Calculated properties

PdHf2O6 in P2_1/c, no. 14 by r²SCAN -> net magnetic moment 0.0 μB/atom
MgNiTi4N6 in C2/m by r²SCAN -> calculated band gap 0.0 eV